DFT results

compound & case & functional & remark & result \\
\hline
AlMe3 adsorbed on amorphous Si2N2O with 1.7 NH2, 3.4 OH and 3.4 NH per nm² & coverage 0.85 per nm², intact & HSE06-D3//r²SCAN+rVV10 & not checked against measurements; one small patch, and a learned potential made the glass; counts from the monomer, though the vapour can be largely dimers; the surface is metastable, as it has a lower form & adsorption energy E_ads (negative = exothermic) -1.47 eV \\
wurtzite aluminum nitride & Al-site vacancy (VAl), charge -2, spin 1/2, about Cs symmetry, nucleus: Al with 4 N at 1.88 to 1.90 Å, 4.62 Å from the atom with the most spin, mean of 2 alike & DFT-HSE06 & the sign means little, as η is near 1 & ²⁷Al quadrupolar coupling constant 2.02 MHz; asymmetry parameter of the electric-field-gradient (EFG) tensor 0.98 \\